Compound, System, Theory, Remark, Result
"Ir(111)-(2×2)-O (θ = 1/4, fcc sites)", "surface Ir atom (bonded to H and 9 Ir; 1.2 Å below the adsorbate-free surface's top heavy atom) beside intact adsorbed SiH2(NMe2)2, θ = 0.98 nm⁻²", r2SCAN on r2SCAN+rVV10 geometries, "at best metastable, as a reacted form is lower", "atoms-in-molecules (AIM) charge on Ir in the ground state -0.02 e; final-state partial charge on Ir from Bader analysis, including the charge of the core hole -0.18 e"
amorphous oxide of In and Zn in the atomic ratio 1:1, "Zn atom (bonded to 4 O at 1.87 to 2.19 Å), pristine, quenched model 6", LAK on r2SCAN geometries, such values missed their lab check; a learned potential made the glass, C_Q(⁶⁷Zn) 28.3 MHz